{"formula": "decomposition SiF3N(CH3)2* → SiF2N(CH3)2* + F* over Si-terminated IrSi(011), indexed with b < a < c", "xc": "RPBE//rev-vdW-DF2", "remark": "not checked against measurements", "Δ_rE for separately adsorbed species [eV]": -1.54}